Relaxed structures from a DFT study of a neutral N atom on As's site in clean GaAs(001)-β2(2×4)

They can include metastable forms and reference structures, such as a clean host or a free molecule. Learned potentials proposed many of the starting structures, and made any amorphous part.

A slab (As87Ga76H24N), relaxed in r2SCAN+rVV10 with the first 56 atoms held:
188
Lattice="15.9741 0 0 0 15.9741 0 0 0 27.5" pbc="T T F"
H 0.833 0 6
H 3.16 0 6
H 7.154 0 6
H 8.82 0 6
H 11.147 0 6
H 15.141 0 6
H 3.16 3.994 6
H 4.827 3.994 6
H 7.154 3.994 6
H 11.147 3.994 6
H 12.814 3.994 6
H 15.141 3.994 6
H 0.833 7.987 6
H 3.16 7.987 6
H 7.154 7.987 6
H 8.82 7.987 6
H 11.147 7.987 6
H 15.141 7.987 6
H 3.16 11.981 6
H 4.827 11.981 6
H 7.154 11.981 6
H 11.147 11.981 6
H 12.814 11.981 6
H 15.141 11.981 6
As 1.997 0 6.994
As 5.99 0 6.994
As 9.984 0 6.994
As 13.977 0 6.994
As 1.997 3.994 6.994
As 5.99 3.994 6.994
As 9.984 3.994 6.994
As 13.977 3.994 6.994
As 1.997 7.987 6.994
As 5.99 7.987 6.994
As 9.984 7.987 6.994
As 13.977 7.987 6.994
As 1.997 11.981 6.994
As 5.99 11.981 6.994
As 9.984 11.981 6.994
As 13.977 11.981 6.994
Ga 1.997 1.997 8.406
Ga 5.99 1.997 8.406
Ga 9.984 1.997 8.406
Ga 13.977 1.997 8.406
Ga 1.997 5.99 8.406
Ga 5.99 5.99 8.406
Ga 9.984 5.99 8.406
Ga 13.977 5.99 8.406
Ga 1.997 9.984 8.406
Ga 5.99 9.984 8.406
Ga 9.984 9.984 8.406
Ga 13.977 9.984 8.406
Ga 1.997 13.977 8.406
Ga 5.99 13.977 8.406
Ga 9.984 13.977 8.406
Ga 13.977 13.977 8.406
As 0.018 2.017 9.823
As 4.007 1.954 9.828
As 8.014 2.022 9.829
As 12.002 1.951 9.823
As 0.019 5.963 9.812
As 4.015 6.032 9.808
As 8.004 5.959 9.809
As 12.001 6.036 9.811
As 4.007 9.944 9.828
As 12.002 9.94 9.823
As 0.019 10.009 9.823
As 8.014 10.012 9.83
As 8.004 13.948 9.809
As 0.019 13.956 9.813
As 4.014 14.021 9.807
As 12.002 14.024 9.811
Ga 0.096 3.994 11.239
Ga 4.035 4.005 11.182
Ga 12.041 3.999 11.172
Ga 0.047 7.979 11.222
Ga 8.049 7.972 11.214
Ga 0.097 11.99 11.239
Ga 4.035 11.998 11.183
Ga 12.043 11.989 11.173
Ga 0.048 15.968 11.233
Ga 8.05 15.958 11.218
Ga 8.103 4.005 11.251
Ga 4.09 7.973 11.279
Ga 12.093 7.981 11.286
Ga 8.103 11.995 11.252
Ga 4.091 15.959 11.283
Ga 12.095 15.968 11.289
As 2.071 4.02 12.637
As 6.051 3.988 12.582
As 10.097 4.022 12.639
As 14.04 4.01 12.592
As 2.071 12.021 12.638
As 6.051 11.983 12.584
As 10.099 12.018 12.639
As 14.042 12 12.594
As 2.056 7.954 12.652
As 6.083 7.983 12.676
As 10.053 7.954 12.651
As 14.071 7.969 12.706
As 2.062 15.944 12.663
As 10.055 15.939 12.655
As 6.085 15.967 12.682
As 14.069 15.957 12.717
Ga 2.101 2.016 14.005
Ga 6.064 2.028 14.04
Ga 10.041 2.01 13.992
Ga 14.049 2.051 14.039
Ga 6.061 5.948 14.03
Ga 2.087 10.006 13.982
Ga 6.06 10.019 14.033
Ga 10.042 10.003 13.983
Ga 14.056 10.033 14.03
Ga 6.069 13.936 14.044
Ga 14.053 5.936 14.1
Ga 1.995 5.964 14.12
Ga 10.129 5.969 14.125
Ga 14.05 13.921 14.111
Ga 2.006 13.96 14.138
Ga 10.133 13.959 14.136
As 8.068 2.045 15.429
As 12.006 2.042 15.392
As 0.123 2.052 15.384
As 4.054 5.925 15.435
As 8.065 5.915 15.435
As 0.123 10.028 15.382
As 4.054 10.045 15.422
As 12.014 10.024 15.375
As 8.068 10.057 15.413
As 4.075 2.054 15.453
As 4.069 13.921 15.46
As 8.074 13.907 15.457
As 0.008 5.954 15.612
As 12.124 5.96 15.609
As 0.008 13.94 15.617
As 12.122 13.94 15.628
Ga 4.006 7.989 16.7
Ga 8.078 7.995 16.683
Ga 8.081 15.97 16.735
Ga 4.059 0.001 16.751
Ga 12.298 0.121 16.845
Ga 15.809 0.124 16.832
Ga 12.312 8.106 16.828
Ga 15.815 8.103 16.84
Ga 8.018 3.973 16.949
Ga 12.209 3.884 17
Ga 15.899 3.879 16.999
Ga 4.136 4.002 16.972
Ga 12.207 11.843 17.004
Ga 15.897 11.855 16.994
Ga 4.127 11.97 16.965
Ga 8.028 11.967 16.972
As 6.036 7.993 17.966
As 10.158 8.044 18.046
As 1.969 0.013 18.1
As 10.159 0.011 18.102
As 1.972 7.987 18.125
As 6.075 15.972 18.081
As 14.058 0.711 18.447
As 2.099 3.99 18.419
As 10.023 3.995 18.433
As 14.057 8.688 18.446
As 2.089 11.96 18.407
As 14.054 3.238 18.511
As 6.099 3.998 18.513
As 14.058 11.214 18.51
As 10.042 11.93 18.452
As 6.082 11.953 18.505
Ga 9.334 6.189 19.318
Ga 2.669 14.113 19.444
Ga 9.432 1.849 19.484
Ga 2.694 1.853 19.473
Ga 2.761 6.129 19.451
Ga 2.713 9.836 19.478
Ga 9.349 9.793 19.507
Ga 9.468 14.107 19.452
Ga 6.078 1.778 19.742
Ga 6.186 6.262 19.673
Ga 6.099 9.704 19.686
Ga 6.075 14.173 19.724
N 7.935 6.79 20.383
As 7.954 8.551 21.085
As 4.265 6.736 21.224
As 4.192 9.245 21.248
As 4.13 14.702 21.235
As 8.012 14.697 21.247
As 4.14 1.235 21.26
As 8 1.227 21.278

A slab (As87Ga76H24N), relaxed in r2SCAN+rVV10 with the first 56 atoms held:
188
Lattice="15.9741 0 0 0 15.9741 0 0 0 27.5" pbc="T T F"
H 0.833 0 6
H 3.16 0 6
H 7.154 0 6
H 8.82 0 6
H 11.147 0 6
H 15.141 0 6
H 3.16 3.994 6
H 4.827 3.994 6
H 7.154 3.994 6
H 11.147 3.994 6
H 12.814 3.994 6
H 15.141 3.994 6
H 0.833 7.987 6
H 3.16 7.987 6
H 7.154 7.987 6
H 8.82 7.987 6
H 11.147 7.987 6
H 15.141 7.987 6
H 3.16 11.981 6
H 4.827 11.981 6
H 7.154 11.981 6
H 11.147 11.981 6
H 12.814 11.981 6
H 15.141 11.981 6
As 1.997 0 6.994
As 5.99 0 6.994
As 9.984 0 6.994
As 13.977 0 6.994
As 1.997 3.994 6.994
As 5.99 3.994 6.994
As 9.984 3.994 6.994
As 13.977 3.994 6.994
As 1.997 7.987 6.994
As 5.99 7.987 6.994
As 9.984 7.987 6.994
As 13.977 7.987 6.994
As 1.997 11.981 6.994
As 5.99 11.981 6.994
As 9.984 11.981 6.994
As 13.977 11.981 6.994
Ga 1.997 1.997 8.406
Ga 5.99 1.997 8.406
Ga 9.984 1.997 8.406
Ga 13.977 1.997 8.406
Ga 1.997 5.99 8.406
Ga 5.99 5.99 8.406
Ga 9.984 5.99 8.406
Ga 13.977 5.99 8.406
Ga 1.997 9.984 8.406
Ga 5.99 9.984 8.406
Ga 9.984 9.984 8.406
Ga 13.977 9.984 8.406
Ga 1.997 13.977 8.406
Ga 5.99 13.977 8.406
Ga 9.984 13.977 8.406
Ga 13.977 13.977 8.406
As 0.019 2.015 9.823
As 4.007 1.955 9.828
As 8.014 2.023 9.83
As 12.003 1.951 9.823
As 0.019 5.963 9.812
As 4.015 6.032 9.808
As 8.004 5.959 9.809
As 12.001 6.036 9.812
As 4.007 9.944 9.828
As 12.002 9.941 9.823
As 0.019 10.009 9.823
As 8.014 10.011 9.83
As 8.005 13.948 9.809
As 0.019 13.955 9.812
As 4.015 14.022 9.808
As 12.001 14.025 9.812
Ga 0.097 3.993 11.238
Ga 4.036 4.006 11.183
Ga 12.043 3.999 11.172
Ga 0.047 7.979 11.222
Ga 8.049 7.971 11.214
Ga 0.096 11.99 11.239
Ga 4.035 11.998 11.182
Ga 12.041 11.989 11.173
Ga 0.048 15.965 11.233
Ga 8.05 15.958 11.218
Ga 8.103 4.005 11.252
Ga 4.09 7.973 11.279
Ga 12.093 7.982 11.286
Ga 8.103 11.995 11.251
Ga 4.092 15.961 11.283
Ga 12.094 15.968 11.289
As 2.071 4.019 12.637
As 6.052 3.99 12.584
As 10.099 4.021 12.638
As 14.042 4.01 12.592
As 2.071 12.021 12.638
As 6.052 11.984 12.583
As 10.097 12.017 12.64
As 14.04 12.001 12.592
As 6.085 -0.001 12.682
As 2.056 7.954 12.652
As 6.083 7.982 12.676
As 10.053 7.954 12.651
As 14.072 7.969 12.706
As 2.062 15.938 12.663
As 10.055 15.942 12.655
As 14.069 15.954 12.717
Ga 2.099 2.011 13.999
Ga 6.069 2.032 14.045
Ga 10.039 2.012 13.997
Ga 14.048 2.048 14.037
Ga 6.062 5.949 14.034
Ga 2.087 10.006 13.982
Ga 6.061 10.019 14.031
Ga 10.036 10.001 13.987
Ga 14.053 10.034 14.028
Ga 6.065 13.94 14.039
Ga 14.057 5.937 14.1
Ga 1.995 5.964 14.121
Ga 10.135 5.967 14.122
Ga 14.051 13.919 14.112
Ga 2.009 13.955 14.143
Ga 10.134 13.961 14.132
As 0.121 2.049 15.38
As 4.072 2.046 15.444
As 12.007 2.04 15.392
As 8.07 2.061 15.441
As 4.052 5.922 15.438
As 8.072 5.912 15.431
As 0.12 10.033 15.378
As 4.057 10.041 15.419
As 12.011 10.022 15.374
As 8.062 10.052 15.42
As 8.071 13.923 15.445
As 4.073 13.913 15.468
As 0.01 5.958 15.616
As 12.129 5.956 15.607
As 0.01 13.938 15.62
As 12.121 13.939 15.627
Ga 8.081 0.006 16.735
Ga 4.006 7.985 16.7
Ga 8.081 7.981 16.687
Ga 4.059 0 16.751
Ga 12.299 0.118 16.845
Ga 15.81 0.123 16.832
Ga 12.312 8.105 16.826
Ga 15.814 8.113 16.839
Ga 8.017 11.986 16.949
Ga 12.21 3.88 17.003
Ga 15.897 3.875 16.994
Ga 4.127 3.99 16.966
Ga 8.029 3.993 16.974
Ga 12.205 11.841 17
Ga 15.899 11.852 16.999
Ga 4.136 11.958 16.972
As 6.036 7.984 17.967
As 10.166 7.953 18.048
As 1.97 0.013 18.1
As 6.075 0.005 18.081
As 10.159 0.014 18.102
As 1.972 8.01 18.123
As 14.059 0.708 18.447
As 2.089 3.985 18.407
As 14.054 8.69 18.446
As 2.099 11.955 18.418
As 10.022 11.951 18.432
As 14.057 3.235 18.51
As 6.082 4 18.507
As 10.044 4.016 18.452
As 14.053 11.215 18.512
As 6.098 11.953 18.514
Ga 9.318 9.777 19.344
Ga 2.675 14.115 19.443
Ga 2.687 1.855 19.474
Ga 9.451 1.862 19.48
Ga 2.692 6.131 19.451
Ga 9.367 6.173 19.481
Ga 2.775 9.838 19.478
Ga 9.45 14.12 19.455
Ga 6.075 1.786 19.742
Ga 6.095 6.255 19.671
Ga 6.18 9.695 19.692
Ga 6.078 14.181 19.725
N 7.925 9.16 20.404
As 7.955 7.387 21.074
As 4.179 6.7 21.226
As 4.267 9.208 21.247
As 4.131 14.707 21.236
As 4.137 1.24 21.259
As 8.005 1.246 21.269
As 8.008 14.716 21.255

A slab (As87Ga76H24N), relaxed in r2SCAN+rVV10 with the first 56 atoms held:
188
Lattice="15.9741 0 0 0 15.9741 0 0 0 27.5" pbc="T T F"
H 0.833 0 6
H 3.16 0 6
H 7.154 0 6
H 8.82 0 6
H 11.147 0 6
H 15.141 0 6
H 3.16 3.994 6
H 4.827 3.994 6
H 7.154 3.994 6
H 11.147 3.994 6
H 12.814 3.994 6
H 15.141 3.994 6
H 0.833 7.987 6
H 3.16 7.987 6
H 7.154 7.987 6
H 8.82 7.987 6
H 11.147 7.987 6
H 15.141 7.987 6
H 3.16 11.981 6
H 4.827 11.981 6
H 7.154 11.981 6
H 11.147 11.981 6
H 12.814 11.981 6
H 15.141 11.981 6
As 1.997 0 6.994
As 5.99 0 6.994
As 9.984 0 6.994
As 13.977 0 6.994
As 1.997 3.994 6.994
As 5.99 3.994 6.994
As 9.984 3.994 6.994
As 13.977 3.994 6.994
As 1.997 7.987 6.994
As 5.99 7.987 6.994
As 9.984 7.987 6.994
As 13.977 7.987 6.994
As 1.997 11.981 6.994
As 5.99 11.981 6.994
As 9.984 11.981 6.994
As 13.977 11.981 6.994
Ga 1.997 1.997 8.406
Ga 5.99 1.997 8.406
Ga 9.984 1.997 8.406
Ga 13.977 1.997 8.406
Ga 1.997 5.99 8.406
Ga 5.99 5.99 8.406
Ga 9.984 5.99 8.406
Ga 13.977 5.99 8.406
Ga 1.997 9.984 8.406
Ga 5.99 9.984 8.406
Ga 9.984 9.984 8.406
Ga 13.977 9.984 8.406
Ga 1.997 13.977 8.406
Ga 5.99 13.977 8.406
Ga 9.984 13.977 8.406
Ga 13.977 13.977 8.406
As 0.023 2.031 9.827
As 4.006 1.96 9.826
As 8.015 2.027 9.827
As 11.998 1.963 9.827
As 0.022 5.966 9.813
As 4.015 6.034 9.806
As 8.005 5.96 9.806
As 11.998 6.038 9.812
As 4.007 9.942 9.826
As 11.999 9.937 9.823
As 0.021 10.005 9.824
As 8.014 10.01 9.827
As 0.024 13.941 9.816
As 8.006 13.943 9.805
As 4.013 14.016 9.805
As 11.996 14.014 9.815
Ga 4.032 4.012 11.184
Ga 12.025 4.014 11.19
Ga 0.052 7.979 11.225
Ga 8.043 7.971 11.212
Ga 4.032 11.992 11.182
Ga 8.107 11.991 11.25
Ga 12.024 11.975 11.187
Ga 0.046 15.966 11.209
Ga 8.053 15.958 11.202
Ga 0.115 4.012 11.256
Ga 8.107 4.01 11.251
Ga 4.097 7.973 11.277
Ga 12.087 7.981 11.289
Ga 0.115 11.973 11.254
Ga 4.087 15.96 11.268
Ga 12.093 15.968 11.274
As 6.054 3.99 12.573
As 14.041 4.015 12.584
As 6.054 11.986 12.571
As 14.041 12.001 12.58
As 2.053 15.94 12.636
As 10.055 15.939 12.636
As 2.093 4.054 12.673
As 10.076 4.054 12.674
As 2.067 7.953 12.656
As 6.085 7.985 12.676
As 10.042 7.952 12.655
As 14.071 7.967 12.698
As 2.094 11.983 12.672
As 10.076 11.982 12.672
As 6.085 15.971 12.655
As 14.071 15.956 12.689
Ga 2.091 2.008 13.976
Ga 6.065 2.023 14.016
Ga 10.04 2.007 13.976
Ga 14.051 2.043 14.011
Ga 6.066 5.94 14.025
Ga 2.131 9.958 14.042
Ga 6.065 10.034 14.023
Ga 9.999 9.957 14.042
Ga 14.052 10.034 14.009
Ga 6.065 13.947 14.017
Ga 14.053 5.938 14.091
Ga 14.053 13.929 14.084
Ga 1.999 13.961 14.115
Ga 10.133 13.96 14.115
Ga 2.038 6.013 14.18
Ga 10.093 6.012 14.18
As 0.116 2.043 15.358
As 4.066 2.031 15.405
As 8.065 2.042 15.405
As 12.014 2.027 15.359
As 0.116 10.037 15.362
As 12.014 10.021 15.363
As 4.063 13.936 15.422
As 8.069 13.926 15.421
As 4.128 5.989 15.507
As 8.004 5.98 15.507
As 4.13 9.981 15.491
As 8.001 9.991 15.491
As 0.006 5.953 15.604
As 12.126 5.957 15.605
As 0.004 13.942 15.594
As 12.128 13.947 15.594
Ga 4.055 0.001 16.731
Ga 8.078 0.001 16.719
Ga 12.303 0.117 16.821
Ga 15.805 0.121 16.81
Ga 12.282 8.106 16.817
Ga 15.827 8.11 16.807
Ga 4.127 3.971 16.905
Ga 8.008 3.971 16.914
Ga 4.403 7.988 16.919
Ga 7.731 7.988 16.912
Ga 4.125 11.989 16.907
Ga 8.009 11.989 16.916
Ga 12.215 3.86 16.964
Ga 15.893 3.864 16.973
Ga 12.218 11.859 16.965
Ga 15.89 11.863 16.974
As 2.058 8.007 17.995
N 6.069 7.988 18.029
As 10.072 8.006 17.994
As 1.964 0.015 18.076
As 6.069 0.001 18.062
As 10.163 0.014 18.074
As 14.058 0.703 18.43
As 2.088 3.97 18.353
As 6.065 4.029 18.424
As 10.05 3.97 18.356
As 14.058 8.689 18.431
As 6.065 11.923 18.425
As 2.086 11.978 18.355
As 10.051 11.977 18.358
As 14.051 3.229 18.486
As 14.051 11.215 18.489
Ga 2.683 1.857 19.446
Ga 9.452 1.856 19.447
Ga 2.651 6.134 19.359
Ga 9.483 6.133 19.361
Ga 6.068 6.428 19.35
Ga 6.068 9.531 19.366
Ga 2.673 9.841 19.397
Ga 9.461 9.841 19.398
Ga 2.663 14.115 19.417
Ga 9.471 14.115 19.418
Ga 6.068 1.802 19.721
Ga 6.068 14.158 19.707
As 4.231 6.729 21.03
As 7.903 6.728 21.033
As 4.242 9.211 21.059
As 7.892 9.21 21.061
As 4.129 1.242 21.234
As 8.007 1.242 21.236
As 4.12 14.703 21.211
As 8.015 14.703 21.213

A slab (As87Ga76H24N), relaxed in r2SCAN+rVV10 with the first 56 atoms held:
188
Lattice="15.9741 0 0 0 15.9741 0 0 0 27.5" pbc="T T F"
H 0.833 0 6
H 3.16 0 6
H 7.154 0 6
H 8.82 0 6
H 11.147 0 6
H 15.141 0 6
H 3.16 3.994 6
H 4.827 3.994 6
H 7.154 3.994 6
H 11.147 3.994 6
H 12.814 3.994 6
H 15.141 3.994 6
H 0.833 7.987 6
H 3.16 7.987 6
H 7.154 7.987 6
H 8.82 7.987 6
H 11.147 7.987 6
H 15.141 7.987 6
H 3.16 11.981 6
H 4.827 11.981 6
H 7.154 11.981 6
H 11.147 11.981 6
H 12.814 11.981 6
H 15.141 11.981 6
As 1.997 0 6.994
As 5.99 0 6.994
As 9.984 0 6.994
As 13.977 0 6.994
As 1.997 3.994 6.994
As 5.99 3.994 6.994
As 9.984 3.994 6.994
As 13.977 3.994 6.994
As 1.997 7.987 6.994
As 5.99 7.987 6.994
As 9.984 7.987 6.994
As 13.977 7.987 6.994
As 1.997 11.981 6.994
As 5.99 11.981 6.994
As 9.984 11.981 6.994
As 13.977 11.981 6.994
Ga 1.997 1.997 8.406
Ga 5.99 1.997 8.406
Ga 9.984 1.997 8.406
Ga 13.977 1.997 8.406
Ga 1.997 5.99 8.406
Ga 5.99 5.99 8.406
Ga 9.984 5.99 8.406
Ga 13.977 5.99 8.406
Ga 1.997 9.984 8.406
Ga 5.99 9.984 8.406
Ga 9.984 9.984 8.406
Ga 13.977 9.984 8.406
Ga 1.997 13.977 8.406
Ga 5.99 13.977 8.406
Ga 9.984 13.977 8.406
Ga 13.977 13.977 8.406
As 0.019 2.029 9.828
As 4.009 1.962 9.834
As 8.011 2.027 9.826
As 12.006 1.954 9.82
As 0.02 5.965 9.814
As 4.014 6.032 9.81
As 8.003 5.96 9.805
As 12.002 6.036 9.808
As 4.006 9.943 9.831
As 12.003 9.94 9.82
As 0.019 10.005 9.825
As 8.012 10.012 9.826
As 0.019 13.94 9.817
As 8.001 13.948 9.803
As 4.015 14.01 9.815
As 12.004 14.022 9.808
Ga 4.04 4.016 11.199
Ga 8.098 4.009 11.249
Ga 12.053 4.002 11.17
Ga 0.046 7.978 11.226
Ga 8.05 7.971 11.207
Ga 4.032 11.985 11.202
Ga 8.092 11.996 11.245
Ga 12.051 11.987 11.168
Ga 0.06 15.965 11.212
Ga 8.049 15.961 11.204
Ga 0.092 4.009 11.258
Ga 4.083 7.973 11.282
Ga 12.089 7.981 11.28
Ga 0.088 11.973 11.259
Ga 4.089 15.958 11.276
Ga 12.105 15.968 11.278
As 6.061 4.011 12.606
As 10.1 4.019 12.618
As 14.031 4.039 12.619
As 10.05 7.956 12.639
As 6.057 11.968 12.603
As 10.094 12.032 12.611
As 14.029 11.969 12.62
As 10.058 15.945 12.627
As 2.073 4.03 12.655
As 2.052 7.952 12.662
As 6.083 7.985 12.67
As 14.065 7.967 12.704
As 2.064 12 12.662
As 2.062 15.935 12.656
As 6.085 15.972 12.667
As 14.089 15.954 12.689
Ga 10.04 10.024 13.946
Ga 2.107 2.008 13.994
Ga 6.071 2.028 14.032
Ga 10.052 2.007 13.968
Ga 14.074 2.042 14.011
Ga 2.072 9.984 14.021
Ga 6.066 13.945 14.031
Ga 1.991 5.977 14.148
Ga 6.071 5.981 14.061
Ga 10.142 5.957 14.099
Ga 14.021 5.978 14.146
Ga 6.064 9.994 14.057
Ga 14.019 9.992 14.073
Ga 14.072 13.928 14.086
Ga 2.004 13.954 14.142
Ga 10.139 13.971 14.103
As 12.032 2.019 15.341
As 0.133 2.04 15.375
As 4.08 2.046 15.436
As 8.083 2.049 15.406
As 8.11 5.947 15.446
As 0.092 9.997 15.418
As 4.059 10.032 15.447
As 8.1 10.039 15.418
As 11.947 9.975 15.399
As 8.081 13.932 15.42
As 4.061 5.941 15.463
As 4.072 13.925 15.454
As 15.966 5.956 15.637
As 0.009 13.924 15.623
As 12.137 13.966 15.57
As 12.065 6.004 15.651
Ga 4.066 0.002 16.748
Ga 8.102 0.007 16.72
Ga 8.298 8.004 16.737
Ga 12.316 0.121 16.818
Ga 15.822 0.115 16.828
Ga 4.066 7.992 16.759
Ga 12.233 3.862 16.92
Ga 8.053 3.98 16.917
Ga 15.696 8.087 16.89
Ga 12.219 11.877 16.907
Ga 8.036 11.992 16.911
Ga 15.91 3.862 16.995
Ga 4.145 3.986 16.959
Ga 11.87 8.117 16.999
Ga 15.878 11.834 17.015
Ga 4.131 11.978 16.962
N 10.004 8.021 17.925
As 6.172 7.996 17.992
As 1.98 0.012 18.104
As 6.097 0.006 18.06
As 10.186 0.021 18.075
As 1.941 8.002 18.135
As 10.115 4.061 18.297
As 10.095 11.905 18.285
As 14.065 0.707 18.431
As 2.114 3.985 18.41
As 2.098 11.958 18.416
As 14.048 3.233 18.478
As 6.121 3.983 18.469
As 13.855 8.689 18.46
As 13.987 11.218 18.492
As 6.109 11.978 18.47
Ga 9.599 6.424 19.024
Ga 9.579 9.581 19.065
Ga 9.51 1.918 19.447
Ga 2.739 6.137 19.442
Ga 2.697 14.114 19.441
Ga 9.525 14.07 19.417
Ga 2.719 1.853 19.468
Ga 2.754 9.834 19.476
Ga 6.193 6.212 19.642
Ga 6.118 1.783 19.72
Ga 6.188 9.757 19.663
Ga 6.117 14.185 19.701
As 8.274 6.737 20.977
As 8.262 9.22 21.01
As 4.184 1.238 21.242
As 8.063 1.247 21.229
As 4.277 6.721 21.182
As 4.282 9.223 21.209
As 4.176 14.707 21.218
As 8.069 14.709 21.206

A slab (As87Ga76H24N), relaxed in r2SCAN+rVV10 with the first 56 atoms held:
188
Lattice="15.9741 0 0 0 15.9741 0 0 0 27.5" pbc="T T F"
H 0.833 0 6
H 3.16 0 6
H 7.154 0 6
H 8.82 0 6
H 11.147 0 6
H 15.141 0 6
H 3.16 3.994 6
H 4.827 3.994 6
H 7.154 3.994 6
H 11.147 3.994 6
H 12.814 3.994 6
H 15.141 3.994 6
H 0.833 7.987 6
H 3.16 7.987 6
H 7.154 7.987 6
H 8.82 7.987 6
H 11.147 7.987 6
H 15.141 7.987 6
H 3.16 11.981 6
H 4.827 11.981 6
H 7.154 11.981 6
H 11.147 11.981 6
H 12.814 11.981 6
H 15.141 11.981 6
As 1.997 0 6.994
As 5.99 0 6.994
As 9.984 0 6.994
As 13.977 0 6.994
As 1.997 3.994 6.994
As 5.99 3.994 6.994
As 9.984 3.994 6.994
As 13.977 3.994 6.994
As 1.997 7.987 6.994
As 5.99 7.987 6.994
As 9.984 7.987 6.994
As 13.977 7.987 6.994
As 1.997 11.981 6.994
As 5.99 11.981 6.994
As 9.984 11.981 6.994
As 13.977 11.981 6.994
Ga 1.997 1.997 8.406
Ga 5.99 1.997 8.406
Ga 9.984 1.997 8.406
Ga 13.977 1.997 8.406
Ga 1.997 5.99 8.406
Ga 5.99 5.99 8.406
Ga 9.984 5.99 8.406
Ga 13.977 5.99 8.406
Ga 1.997 9.984 8.406
Ga 5.99 9.984 8.406
Ga 9.984 9.984 8.406
Ga 13.977 9.984 8.406
Ga 1.997 13.977 8.406
Ga 5.99 13.977 8.406
Ga 9.984 13.977 8.406
Ga 13.977 13.977 8.406
As 12 1.95 9.824
As 0.021 2.017 9.824
As 4.007 1.954 9.827
As 8.014 2.021 9.828
As 0.021 5.968 9.813
As 4.015 6.035 9.806
As 8.004 5.962 9.807
As 11.998 6.039 9.813
As 4.006 9.944 9.827
As 11.998 9.936 9.826
As 0.023 10.003 9.826
As 8.015 10.011 9.828
As 8.006 13.946 9.806
As 0.023 13.955 9.815
As 4.013 14.019 9.806
As 11.996 14.027 9.814
Ga 0.102 3.998 11.235
Ga 4.042 4.008 11.176
Ga 8.097 4.006 11.244
Ga 12.037 4.001 11.168
Ga 0.059 7.976 11.236
Ga 8.051 7.974 11.214
Ga 0.1 11.985 11.237
Ga 4.035 11.996 11.182
Ga 8.104 11.994 11.249
Ga 12.039 11.988 11.17
Ga 0.059 15.969 11.235
Ga 8.051 15.955 11.214
Ga 4.089 7.976 11.279
Ga 12.08 7.978 11.299
Ga 4.089 15.957 11.279
Ga 12.079 15.97 11.298
As 2.08 4.028 12.633
As 6.053 3.991 12.576
As 10.09 4.028 12.634
As 14.04 4.013 12.576
As 2.073 12.015 12.639
As 6.053 11.98 12.579
As 10.097 12.014 12.639
As 14.04 11.999 12.584
As 2.073 7.943 12.678
As 10.036 7.942 12.676
As 6.084 7.995 12.67
As 14.071 7.98 12.703
As 14.071 15.941 12.7
As 2.073 15.955 12.677
As 6.084 15.955 12.669
As 10.036 15.954 12.676
Ga 2.122 2.042 14.015
Ga 6.065 2.014 14.015
Ga 10.01 2.041 14.015
Ga 14.051 2.038 13.997
Ga 6.065 5.962 14.015
Ga 2.096 10.004 13.995
Ga 6.065 10.025 14.038
Ga 10.035 10.004 13.995
Ga 14.051 10.044 14.032
Ga 6.066 13.929 14.039
Ga 14.053 5.943 14.076
Ga 14.053 13.913 14.105
Ga 2.003 13.955 14.135
Ga 10.129 13.955 14.135
Ga 2.028 5.943 14.155
Ga 10.105 5.943 14.154
As 0.115 2.038 15.347
As 12.016 2.022 15.349
As 0.121 10.047 15.38
As 4.068 10.05 15.437
As 12.01 10.031 15.381
As 8.064 10.06 15.436
As 4.114 2.089 15.46
As 8.018 2.097 15.458
As 4.112 5.889 15.475
As 8.021 5.88 15.473
As 4.065 13.904 15.454
As 8.068 13.895 15.453
As 0.004 5.963 15.587
As 12.129 5.967 15.588
As 0.008 13.934 15.617
As 12.125 13.939 15.618
Ga 4.051 0.007 16.696
Ga 8.081 0.007 16.685
Ga 4.054 7.98 16.694
Ga 8.078 7.98 16.682
Ga 12.303 0.12 16.827
Ga 15.805 0.124 16.816
Ga 12.301 8.108 16.827
Ga 15.807 8.113 16.816
Ga 12.206 3.87 16.923
Ga 15.902 3.874 16.932
Ga 12.204 11.855 17.008
Ga 15.905 11.858 17.017
Ga 4.123 11.973 16.99
Ga 8.012 11.973 16.998
Ga 4.411 3.987 17.081
Ga 7.725 3.986 17.085
As 6.069 0.093 18.003
As 6.069 7.894 18.003
As 1.969 0.016 18.063
As 10.159 0.015 18.06
As 1.972 7.997 18.059
As 10.156 7.996 18.056
As 2.162 3.976 18.265
N 6.067 3.985 18.291
As 9.976 3.975 18.266
As 14.058 0.729 18.429
As 14.058 8.683 18.437
As 14.051 3.254 18.47
As 14.052 11.209 18.515
As 2.103 11.965 18.461
As 6.066 11.969 18.546
As 10.035 11.965 18.463
Ga 2.647 1.895 19.396
Ga 9.487 1.894 19.395
Ga 6.068 2.138 19.389
Ga 6.068 5.836 19.377
Ga 2.627 6.085 19.36
Ga 9.506 6.084 19.359
Ga 2.712 9.79 19.486
Ga 9.423 9.789 19.487
Ga 2.693 14.162 19.459
Ga 9.441 14.162 19.459
Ga 6.069 9.642 19.712
Ga 6.069 14.302 19.697
As 4.214 1.468 21.095
As 7.923 1.468 21.097
As 4.2 6.486 21.066
As 7.936 6.485 21.068
As 4.168 9.007 21.221
As 7.969 9.007 21.223
As 4.161 14.918 21.201
As 7.976 14.919 21.204
